When Cu2PbTiO4 (space group I-4m2) (at 20 GPa) is calculated with PBE, the ΔV/V0 is -12.53 %.

We ran PW91 on an ultrathin sheet of MoSnSe4 and found that its average DOS within approximately ±0.2 eV of the Fermi level is 0.554 states/eV per atom.

We ran SevenNet-0 (machine-learned potential) on ordered Ge0.25Si0.75O2 (space group Fmm2) and found that its enthalpy of formation is -2.51 eV atom⁻¹.

We ran vdW-DF-cx on PbGeSSe (space group R3m) and found that its elastic stiffness coefficient c33 is 84.74 GPa, its elastic stiffness coefficient c44 is 50.69 GPa, its VRH Poisson's ratio is 0.250, its polycrystalline P-wave velocity is 3.957 km/s, its S-wave velocity of the polycrystalline material is 2.284 km/s and its Debye temperature (elastic) is 259.8 K.

We ran PBEsol on ordered Rb0.5Li0.5Ta0.5Nb0.5O3 (space group R3) (on the lattice of KLiTaNbO6) and found that its G_Hill is 29.22 GPa, its Young's modulus E in the Hill approximation is 77.51 GPa, its elastic stiffness coefficient c11 is 162.2 GPa, its elastic stiffness coefficient c12 is 7.57 GPa and its elastic stiffness coefficient c13 is 31.28 GPa.

When ordered Sc0.6In0.4N (space group I4/mmm) (+1.5% biaxial strain in the (001) plane, other dimensions held) is calculated with r2SCAN+D3(BJ) (remark: doubtful: the k-points may have missed a band edge, or a crossing of bands), the calculated electronic band gap is 0.77 eV.

When ordered GeS0.25Se0.75 (space group Pm) (at 4 GPa) is calculated with rev-vdW-DF2, the maximum first-shell bond length around germanium is 2.585 Å and the ΔV/V0 is -9.575 %.

We ran HSE06@PBE on ordered CdSe0.5S0.5 (space group Pmn2_1) and found that its calculated electronic band gap is 1.45 eV.